Simulation summary

crystal	space group	case	theory	remark	result
MgCu₄P₂	P4₂/mnm, tetragonal	-	MACE-MPA-0 (machine-learned potential)	-	lowest ω_opt(Γ) (< 0 if imaginary) 53.75 cm⁻¹
CaS₂C₂O₆F₆	R3̄, rhombohedral	ultrathin sheet, layer count 2	LDA	-	electron affinity (EA) 1.09 eV
HfZrPd12In2	I4/mmm	-	PET-OMat-S (machine-learned potential)	-	G_Hill 62.81 GPa; Hill-averaged Young's modulus 165.7 GPa; highest zone-center phonon frequency of the computed cell 194.2 cm⁻¹; mixing enthalpy with respect to P4/mmm HfPd₆In and P4/mmm ZrPd₆In 0.081 meV atom⁻¹; ν_VRH 0.319; longitudinal sound speed in the polycrystalline material 4.579 km s⁻¹
Sb₂SeTe₂	P1̄, triclinic	As-for-Se substitution (6-fold site), site fraction 1/6	rev-vdW-DF2	-	calculated HOMO-LUMO gap 0.000 eV
HfW₂MoSi₇As	Cmmm, orthorhombic	large pair separation	r2SCAN+rVV10	doubtful	pairwise interaction energy ΔE_int (positive = repulsive) 0.103 eV
MnNi₃S₄	P4̄3m, cubic	-	r2SCAN+rVV10	-	density of states N(E) averaged over approximately EF ± 0.4 eV 0.566 states/eV per atom
KNa₂ScI₆	R3, rhombohedral	neutral vacant I site (site 1 of 2), relative to the pure elements, supercell of 30 atoms	SevenNet-0 (machine-learned potential)	-	energy of formation 1.79 eV
Zr₄InC₂Se	P6̄m2, hexagonal	neutral In antisite on the Se site, supercell size: 32 atoms	HSE06	-	density of states N(E) averaged over approximately EF ± 0.4 eV 0.227 states/eV per atom